Simulation summary

gaseous BF3(NH3), name: amminetrifluoroboron by binary-encounter-Bethe (BEB) theory on G0W0 levels//ωB97X-D3(BJ) (remark: not checked against measurements) => total electron impact ionisation cross-section at 15 eV 0.108 Å², total electron impact ionisation cross-section at 20 eV 1.17 Å², total electron impact ionisation cross-section at 30 eV 3.69 Å², total electron impact ionisation cross-section at 50 eV 6.44 Å², total electron impact ionisation cross-section at 70 eV 7.56 Å², total electron impact ionisation cross-section at 100 eV 8.02 Å²
gaseous NiFCl, name: chlorofluoronickel by binary-encounter-Bethe (BEB) theory on G0W0 levels//ωB97X-D3(BJ) (remark: not checked against measurements) => total electron impact ionisation cross-section at 15 eV 0.543 Å², total electron impact ionisation cross-section at 20 eV 1.96 Å², total electron impact ionisation cross-section at 30 eV 4.09 Å², total electron impact ionisation cross-section at 50 eV 6.21 Å², total electron impact ionisation cross-section at 70 eV 6.98 Å², total electron impact ionisation cross-section at 100 eV 7.26 Å²